Calculated properties

Within WC, a (110)-oriented slab of Ti4FeNi (about 8 Å thick, with Cu for the outermost Fe) is found to have an E_vac − E_F of 3.68 eV.

Within r2SCAN, the (010) surface of Y6BiSe5 (C2/m) (6.1 Å film) is found to have an E_vac − E_F of 2.70 eV.

Within EV93, trigonal PtNiAgAl3 (11-20) (P3m1) (8.6 Å film) is found to have an E_vac − E_F of 3.95 eV.

The (11-20) surface of SrGeF (R-3m) (6.1 Å film) was studied in r2SCAN (remark: doubtful), where its E_vac − E_F equals 2.94 eV.

The (100) surface of TiPdNiAu (I-4m2) (5.8 Å film) was studied in optB86b-vdW, where its E_vac − E_F equals 4.65 eV.

Within r2SCAN+SOC, orthorhombic La3SnSb2 (010) (Immm) (9.7 Å film) is found to have an E_vac − E_F of 3.99 eV.

Within r2SCAN, orthorhombic Ti3ZnAl (010) (Cmcm) (10.3 Å film) is found to have an E_vac − E_F of 4.39 eV.

orthorhombic TaNbSi (110) (Fmmm) (8.8 Å film) was studied in HSE06, where its E_vac − E_F equals 3.92 eV.

Within LDA, tetragonal MgZr2Mo (110) (P4/mmm) (9.6 Å film) is found to have an E_vac − E_F of 4.51 eV.

Within BEEF-vdW, a (001)-oriented slab of TiTa2Ge6 (about 14 Å thick ({0001} on the underlying hexagonal axes)) is found to have an E_vac − E_F of 4.44 eV.

tetragonal Mg4PtCu (100) (I422) (12.8 Å film) was studied in r2SCAN, where its E_vac − E_F equals 3.42 eV.

tetragonal Mg4ScSe5 (110) (I4/mmm) (10.8 Å film) was studied in rev-vdW-DF2, where its E_vac − E_F equals 3.45 eV.

The (010) surface of Cd5HgO6 (C2/m) (15.0 Å film) was studied in r2SCAN, where its E_vac − E_F equals 4.84 eV.

Within r2SCAN, hexagonal ReO3 (10-10) (P6/mmm) (9.3 Å film) is found to have an E_vac − E_F of 6.70 eV. When ReO3 (Pm-3m) is measured, the work function is 6.75 eV (polycrystalline thin film).

tetragonal MgRuGa (110) (I4mm) (9.0 Å film) was studied in HSE06, where its E_vac − E_F equals 4.23 eV.

Within r2SCAN+SOC, the (101) surface of MgZr5Zn4 (P4/mmm) (6.5 Å film) is found to have an E_vac − E_F of 3.93 eV.